[DFT-r2SCAN] Th2RuSi3 in C2221, no. 20: D_calc = 8.74 g/cc, ΔE vs. competing phases = 14 meV/atom, E_coh per atom = 6.21 eV atom⁻¹, Fermi-level density of states = 0.51 per eV per atom
[DFT-HSE06] Li3ZnInSi2 in I212121, no. 24: calculated smallest direct band-gap energy E_g,dir = 0.40 eV